crystal; symmetry; case; functional; remark; result
germanium-I; -; boron at a substitutional site complexed with the lithium interstitial, at the experimental lattice parameters, charge state 0; r²SCAN; "such values missed their lab check; one k-point can split like atoms by about 0.3 eV"; initial-state Ge 2p core-level binding-energy shift relative to the perfect crystal, averaged over 3 atoms 5.5 Å from the defect center 0.12 eV
amorphous InGaZnO4; -; reaction Zn-O + CH3OH → Zn-OCH3 + H-O of one molecule with one Zn-O bond, at one 1.97 Å bond picked for a low transition state, with the attacked Zn bonded to 4 O, and the leaving O to 2 Zn and 2 In at angles of 84°, 113° and 166° to the bond; r2SCAN+rVV10; "this method missed its lab check on reaction energies; a learned potential made the glass; other bonds change too; the search is unsure in glasses with a metal"; energy of reaction from the separated gas molecule and glass, negative when energetically favored 0.41 eV
nickel monoaluminide (NiAl); Pm3̄m, #221; Sc in solid solution, rich limits from the elemental reference phases or the onset of spontaneous vacancy formation, neglecting secondary compound phases; PBEsol on r2SCAN geometries; "the same calculation in r2SCAN missed its lab check; this route is in doubt"; "activation energy for Ni-vacancy-mediated diffusion at equilibrium under Ni-rich conditions, referenced to the most stable site 6.57 eV; activation energy for Al-vacancy-mediated diffusion at equilibrium under Ni-rich conditions, referenced to the most stable site 2.69 eV; activation energy for Ni-vacancy-mediated diffusion at equilibrium under Al-rich conditions, referenced to the most stable site 3.21 eV; activation energy for Al-vacancy-mediated diffusion at equilibrium under Al-rich conditions, referenced to the most stable site 3.81 eV"
CF₂C(O)CHC(CF)O on Al/Cu-terminated θ-CuAl₂(101); -; -; optB88-vdW//rev-vdW-DF2; the same calculation in rev-vdW-DF2 missed its lab check; ΔE_form (ref. H₂O(g), CH₄(g), HF(g), H₂(g)) 7.67 eV
reactant complex of the gas-phase reaction Ru(acac)2(CO) + cyclo[NHSiH2NHSiH2] → RuH(cyclo[NSiH2NHSiH2])(acac)2(CO); -; "singlet; second reactant: a molecular model of a silazane ring of two Si; surface modeled: silicon nitride; acac: acetylacetonate"; ωB97M-V//ωB97X-D3(BJ); "not checked against measurements; a structure keeps a stray imaginary mode"; enthalpy at 298 K with respect to the infinitely separated reactants -116.8 kJ/mol
monoclinic zirconia; P2₁/c, #14; niobium substituting for zirconium complexed with an oxygen vacancy defect, charge -2, spin 1/2, on the O site with 4 Zr at a mean 2.21 Å, about C1 symmetry, nucleus: Zr with 6 O at 2.11 to 2.24 Å, 3.12 Å from the atom with the most spin; HSE; "hardly checked against measurements for such a metal; the isotropic part lacks core polarization"; anisotropic component (A∥ − A_iso)/2 of the ⁹¹Zr hyperfine tensor 3.71 MHz
unsupported 8-cation-layer (011) slab cleaved from ferroelectric o-HfO₂ (Pca21); -; polar axis [001], (1×2) surface cell of 74 Å² with 3 × (OH⁻ adsorbed on the P+ surface, H⁺ on the P− surface); r2SCAN+rVV10; "not checked against measurements; includes the effect of the field from its faces' net charge; the bare film is only metastable; it may have no barrier to the lower form; only metastable"; E(products) − E(reactants) per pair of charges put on the faces when the bare slab takes up H₂O -2.646 eV
wurtzite ZnO with Ge on 2.08% of the cation sites and compensating vacancies on 2.08% of the cation sites; -; stress-free, one quasi-random Zn46GeO48 cell; LDA; not checked against measurements; "a-axis length 3.190 Å; lattice parameter c 5.149 Å"